Computed values

Cs2TlAlCl6 (space group Fm-3m, cubic), biaxial ε_∥ = -0.75%, (111) plane by HSE06 → V/N 31.8 Å^3/atom
HgIn4As4S (space group R3m, rhombohedral) by PBEsol → V/N 27.8 Å^3/atom